Relaxed structures from a DFT study of the aqueous oxidation of the Ge-Si bond of Ge(OH)F2-SiH3 (a cluster model of SiGe) by HO2⁻; 3 further explicit waters, multistep oxidation

They can include metastable forms and fragments. Learned potentials proposed many of the starting structures.

The reactants' complex (2 F, 1 Ge, 11 H, 6 O and 1 Si atoms, charge -1, singlet), relaxed in B3LYP-D4 in a continuum of water:
21
pbc="F F F"
O 0.635 -0.538 0.884
Ge -0.31 0.803 1.4
F 0.661 2.289 1.068
F -0.21 0.859 3.201
Si -2.575 1.24 0.76
O -1.734 -1.189 -1.059
O -0.775 -2.16 -0.582
O 2.047 -0.046 -1.328
O -0.2 0.115 -2.854
O 2.738 -1.309 2.354
H -0.203 -1.592 0.035
H -3.4 0.065 1.111
H -2.607 1.557 -0.682
H -2.995 2.419 1.556
H 1.954 -1.007 1.815
H 1.563 -0.205 -0.466
H 2.511 0.795 -1.205
H -1.225 -0.717 -1.776
H 0.667 0.09 -2.37
H -0.049 -0.385 -3.671
H 3.507 -1.085 1.809

The products' complex (2 F, 1 Ge, 11 H, 6 O and 1 Si atoms, charge -1, singlet), relaxed in B3LYP-D4 in a continuum of water:
21
pbc="F F F"
O 0.733 3.386 -0.362
Ge 0.149 1.709 -0.117
F 0.514 1.789 1.702
F -0.264 1.64 -1.932
Si 2.193 -0.485 0.771
O 1.278 0.335 -0.329
O -1.063 -0.88 -2.811
O -1.721 -1.109 1.564
O -1.569 1.335 0.296
O -0.956 -2.606 -0.612
H 1.045 3.747 0.484
H 3.221 0.387 1.393
H 1.367 -1.099 1.839
H 2.877 -1.565 0.018
H -0.762 -0.002 -2.507
H -1.002 -1.113 2.214
H -1.197 -2.104 0.206
H -1.691 -0.207 1.165
H -2.094 1.246 -0.516
H -0.063 -2.943 -0.446
H -0.996 -1.46 -2.019

An intermediate (2 F, 1 Ge, 11 H, 6 O and 1 Si atoms, charge -1, singlet), relaxed in B3LYP-D4 in a continuum of water:
21
pbc="F F F"
O -0.331 -1.755 0.67
Ge -1.488 -1.755 2.178
F -2.908 -0.927 1.22
F -0.839 -0.064 2.72
Si 2.916 -0.338 -0.211
O -1.185 0.026 -2.554
O -0.018 0.875 -2.596
O -2.442 1.139 -0.472
O -0.189 1.914 0.971
O 1.292 -0.071 -0.41
H -0.144 -2.66 0.374
H 3.308 -1.659 -0.764
H 3.617 0.741 -0.942
H 3.284 -0.295 1.227
H -1.672 1.541 -0.003
H -2.687 0.386 0.111
H -0.415 1.283 1.688
H 0.44 1.4 0.426
H -1.715 0.429 -1.804
H 0.646 -0.736 0.012
H 0.529 0.527 -1.844

An intermediate (2 F, 1 Ge, 11 H, 6 O and 1 Si atoms, charge -1, singlet), relaxed in B3LYP-D4 in a continuum of water:
21
pbc="F F F"
O -0.082 -0.916 2.081
Ge 1.608 -0.296 2.657
F 2.2 -0.018 0.872
F 1.006 1.502 2.752
Si -0.054 -2.245 -1.847
O -0.9 -0.779 -1.84
O -0.185 0.146 -2.708
O -2.007 0.238 0.573
O 1.094 1.613 -0.973
O -0.663 2.627 0.901
H -0.34 -1.713 2.57
H 1.318 -2.042 -1.335
H -0.018 -2.792 -3.222
H -0.864 -3.088 -0.942
H 0.448 2.086 -0.392
H -1.342 -0.208 1.16
H -1.265 1.853 0.772
H -1.727 -0.03 -0.325
H 1.549 1.002 -0.35
H 0.3 0.732 -2.032
H -0.075 2.328 1.628

An intermediate (2 F, 1 Ge, 11 H, 6 O and 1 Si atoms, charge -1, singlet), relaxed in B3LYP-D4 in a continuum of water:
21
pbc="F F F"
O -0.4 1.544 0.63
Ge -1.13 -0.105 0.429
F -1.871 0.435 -1.29
F -0.167 -0.711 1.931
Si -3.31 -0.704 1.199
O -0.005 -1.272 -0.495
O -0.05 -1.193 -1.943
O 2.31 0.199 -2.392
O 2.585 -0.443 1.986
O 2.345 1.565 0.043
H -0.788 2.154 -0.018
H -3.26 -1.127 2.618
H -4.189 0.479 1.041
H -3.793 -1.816 0.346
H -0.804 -0.57 -2.1
H 3.017 -0.461 -2.453
H 1.482 -0.327 -2.292
H 2.636 0.263 1.302
H 1.624 -0.619 2.037
H 2.383 1.098 -0.824
H 1.384 1.612 0.246

An intermediate (2 F, 1 Ge, 11 H, 6 O and 1 Si atoms, charge -1, singlet), relaxed in B3LYP-D4 in a continuum of water:
21
pbc="F F F"
O -2.005 -0.904 0.837
Ge -0.474 -1.121 1.732
F -0.428 0.125 3.029
F -1.219 -2.321 2.921
Si 1.415 -2.423 1.03
O 0.927 -0.024 -0.646
O 0.473 0.512 0.634
O 1.139 2.203 -2.056
O -1.369 -0.428 -1.79
O -0.872 2.65 -0.226
H -1.859 -0.676 -0.116
H 1.517 -3.533 2.012
H 2.652 -1.617 1.079
H 1.158 -2.997 -0.308
H -0.125 1.281 0.394
H 1.174 1.336 -1.544
H 1.965 2.663 -1.844
H -1.668 0.436 -2.108
H -0.435 -0.266 -1.422
H -1.725 2.412 -0.622
H -0.239 2.692 -0.984

An intermediate (2 F, 1 Ge, 11 H, 6 O and 1 Si atoms, charge -1, singlet), relaxed in B3LYP-D4 in a continuum of water:
21
pbc="F F F"
O -0.043 -1.018 -1.531
Ge 0.778 -2.776 -1.021
F 1.461 -2.04 0.581
F -0.807 -3.25 -0.196
Si -1.951 0.222 1.668
O -0.483 0.514 0.429
O 0.806 0.523 1.098
O 2.407 1.814 -0.722
O 1.613 0.47 -2.945
O -3.449 -0.033 2.567
H -0.288 -0.389 -0.733
H -1.252 -1.015 2.127
H -1.523 1.468 2.372
H -2.7 0.279 0.377
H 0.553 -0.476 -2.137
H 2.173 2.754 -0.7
H 1.836 1.39 -0.033
H 1.173 1.071 -3.565
H 1.927 1.044 -2.198
H -3.321 -0.128 3.522
H 1.09 -0.423 1.041
